Calculated properties

r2SCAN meta-GGA predicts that V_{Pd}^{0} (site 3 of 5) in Ag5Pd7 (Pmm2) (36-atom cell, Pd-rich) has a formation enthalpy of 1.41 eV. r2SCAN meta-GGA predicts that Se_{Te}^{0} (next to 3 Pb and 3 Sn) in SnPb2SeTe2 (P3m1) (24-atom cell, from the pure elements) has a formation enthalpy of -0.28 eV.